Within harmonic transition-state theory on rev-vdW-DF2, the reaction AlH2(Me-amd)* → AlH(Me-amd)* + H* on Co(0001) (Me-amd: N,N'-dimethylacetamidinate) (remark: this method missed its lab check on barriers; the barrier may be too low, as DFT didn't follow the whole path) is found to have a log10 of the rate constant of the forward reaction in s⁻¹ at 200 °C of 12.4, a log10 of the rate constant of the forward reaction in s⁻¹ at 300 °C of 12.7, a log10 of the rate constant of the forward reaction in s⁻¹ at 400 °C of 12.8, a log10 kb (s⁻¹ per site, unit coverages) at 300 °C of 3.9 and a reactive sticking coefficient at 300 °C (log10) of 0.0.
Within harmonic transition-state theory on RPBE//rev-vdW-DF2, the step HCl* → Cl* + H* on the Si-terminated NiSi2(111) surface with a Si precoverage of 10.4 nm⁻² (1.15 nm² cell) is found to have a log10 of the rate constant of the forward reaction in s⁻¹ at 200 °C of 11.2, a log10 of the rate constant of the forward reaction in s⁻¹ at 300 °C of 11.4, a log10 of the rate constant of the forward reaction in s⁻¹ at 400 °C of 11.6, a log10 kb (s⁻¹ per site, unit coverages) at 300 °C of -2.1 and a reactive sticking coefficient at 300 °C (log10) of -2.7.
the elementary step Ni(CH2CHCH2)2(ads) + H(ads) → Ni(CH2CHCH2)(ads) + CH3CHCH2(ads) on NiAl(110) (Al/Ni termination) precovered with 10.7 H atoms/nm² (0.94 nm² cell) was studied in harmonic transition-state theory on optB88-vdW//rev-vdW-DF2 (remark: the same calculation in rev-vdW-DF2 missed its lab check on clean surfaces' barriers; the layer rearranges into a higher form than its reference, and a lower one may exist; may be too fast, as any rise to the separated fragments isn't counted), where its log10 of the forward rate constant in s⁻¹ at 200 °C, per site at unit coverages equals 3.8, its log10 of the forward rate constant in s⁻¹ at 300 °C, per site at unit coverages equals 5.6 and its log10 of the forward rate constant in s⁻¹ at 400 °C, per site at unit coverages equals 6.8.
Within harmonic transition-state theory on r²SCAN+rVV10//rev-vdW-DF2, *NiCl2 + *H → *NiCl + *HCl on Ni(111) (remark: the same calculation in rev-vdW-DF2 missed its lab check on barriers; the saddle is only one stage's, and another may be higher; DFT didn't follow the whole path) is found to have a log10 of the forward rate constant in s⁻¹ at 200 °C, per site at unit coverages of -7.9, a log10 of the forward rate constant in s⁻¹ at 300 °C, per site at unit coverages of -3.9, a log10 of the forward rate constant in s⁻¹ at 400 °C, per site at unit coverages of -1.1 and a log10 kb (s⁻¹ per site, unit coverages) at 300 °C of 11.9.
Within harmonic transition-state theory on RPBE//rev-vdW-DF2, the reaction Ru(acac)3* + H* → Ru(acac)2* + Hacac* on Al/Ru-terminated RuAl(110) (Hacac: acetylacetone (enol), acac: acetylacetonate) (remark: the path may rise further; the barrier may be far too high, as the path may not begin at the reactant's lowest pose; only an estimate, as no saddle converged) is found to have a log10 of the forward rate constant in s⁻¹ at 200 °C, per site at unit coverages of -11.7, a log10 of the forward rate constant in s⁻¹ at 300 °C, per site at unit coverages of -7.7, a log10 of the forward rate constant in s⁻¹ at 400 °C, per site at unit coverages of -4.8 and a log10 kb (s⁻¹ per site, unit coverages) at 300 °C of -3.6.
the reaction N2H4* → NH2NH* + H* on Ir(111) precovered with 2.9 CH2CHCH2 per nm² (1.03 nm² cell) was studied in harmonic transition-state theory on optB88-vdW//rev-vdW-DF2 (remark: the same calculation in rev-vdW-DF2 missed its lab check on clean surfaces' barriers), where its log10 of the rate constant of the forward reaction in s⁻¹ at 200 °C equals 6.1, its log10 of the rate constant of the forward reaction in s⁻¹ at 300 °C equals 7.1 and its log10 of the rate constant of the forward reaction in s⁻¹ at 400 °C equals 7.9.
Si(CH3)3* → Si(CH3)2* + CH3* on the Al/Cu-terminated θ-CuAl2(101) surface was studied in harmonic transition-state theory on optB88-vdW//rev-vdW-DF2 (remark: the same calculation in rev-vdW-DF2 missed its lab check on barriers), where its log10 of the rate constant of the forward reaction in s⁻¹ at 200 °C equals 4.9, its log10 of the rate constant of the forward reaction in s⁻¹ at 300 °C equals 6.3, its log10 of the rate constant of the forward reaction in s⁻¹ at 400 °C equals 7.3 and its log10 kb (s⁻¹ per site, unit coverages) at 300 °C equals 7.5.
Within harmonic transition-state theory on rev-vdW-DF2, the reaction AlH3(N(CH3)3)* → AlH3* + N(CH3)3* on Al-terminated γ-TiAl(110) precovered with 8.8 Cl per nm² (1.37 nm² cell) (remark: this method missed its lab check on clean surfaces' barriers; the surface itself rearranges; the layer rearranges into a lower form than its reference; an adsorbed state may be short-lived; it may split as it lands; the layer has a lower arrangement that the search missed; counts from the reactant's rearranged layer; the search may have missed a lower arrangement of the layer; may include a further rebuilding of the surface; the layer is metastable; only an estimate, as no saddle converged; may be too fast, as any rise to the separated fragments isn't counted) is found to have a log10 of the rate constant of the forward reaction in s⁻¹ at 200 °C of 2.3, a log10 of the rate constant of the forward reaction in s⁻¹ at 300 °C of 4.3 and a log10 of the rate constant of the forward reaction in s⁻¹ at 400 °C of 5.7.
Within harmonic transition-state theory on r²SCAN+rVV10//rev-vdW-DF2, Si2Cl6(ads) → SiCl2SiCl3(ads) + Cl(ads) on Si-terminated tetragonal MoSi2(112), (CH3)3CN-precovered at 2.4 nm⁻² (1.65 nm² cell) (remark: the same calculation in rev-vdW-DF2 missed its lab check on clean surfaces' barriers; the barrier may be too low, as DFT didn't follow the whole path; may be too fast, as any rise to the separated fragments isn't counted) is found to have a log10 of the rate constant of the forward reaction in s⁻¹ at 200 °C of 4.3, a log10 of the rate constant of the forward reaction in s⁻¹ at 300 °C of 5.8, a log10 of the rate constant of the forward reaction in s⁻¹ at 400 °C of 6.9 and a log10 of the reactive sticking coefficient at 300 °C, neglecting site blocking by the layer of -6.9.
the reaction N2H4* → NH2NH* + H* on Ru(10-15) precovered with 8.9 O per nm² (1.35 nm² cell) was studied in harmonic transition-state theory on rev-vdW-DF2 (remark: this method missed its lab check on clean surfaces' barriers; the layer rearranges into a higher form than its reference, and a lower one may exist; the search may have missed a lower arrangement of the layer), where its log10 of the rate constant of the forward reaction in s⁻¹ at 200 °C equals 0.9, its log10 of the rate constant of the forward reaction in s⁻¹ at 300 °C equals 3.1, its log10 of the rate constant of the forward reaction in s⁻¹ at 400 °C equals 4.6 and its log10 kb (s⁻¹ per site, unit coverages) at 300 °C equals 7.5.
*Al(CH3)2Cl decomposition to *Al(CH3)Cl + *CH3 over the Al-terminated (110) facet of Al3Ti already covered by 6.4 I adatoms per nm² (1.4 nm² cell) was studied in harmonic transition-state theory on optB88-vdW//rev-vdW-DF2 (remark: the same calculation in rev-vdW-DF2 missed its lab check on clean surfaces' barriers; the surface itself rearranges; the layer rearranges into a lower form than its reference; an adsorbed state may be short-lived; the layer has a lower arrangement that the search missed; the barrier may be too high, as the path starts above the reactants' lowest state; counts from the reactant's rearranged layer; the top may be too high, as its layer is in a higher form than the reactant's; DFT didn't follow the whole path; may be too fast, as any rise to the separated fragments isn't counted), where its log10 of the rate constant of the forward reaction in s⁻¹ at 200 °C equals -10.4, its log10 of the rate constant of the forward reaction in s⁻¹ at 300 °C equals -6.6 and its log10 of the rate constant of the forward reaction in s⁻¹ at 400 °C equals -4.0.
Within harmonic transition-state theory on optB88-vdW//rev-vdW-DF2, Co(CO)3(NO)* → Co(CO)2(NO)* + CO* on CO-precovered (3.4 nm⁻²) Co/Si-terminated CoSi(100) (1.17 nm² cell) (remark: the same calculation in rev-vdW-DF2 missed its lab check on clean surfaces' barriers; an adsorbed state may be short-lived; it may split as it lands; no saddle, as the path falls straight to the products; may be too fast, as any rise to the separated fragments isn't counted; further bonds break past the saddle) is found to have a log10 of the rate constant of the forward reaction in s⁻¹ at 200 °C of 12.2, a log10 of the rate constant of the forward reaction in s⁻¹ at 300 °C of 12.2 and a log10 of the rate constant of the forward reaction in s⁻¹ at 400 °C of 12.3.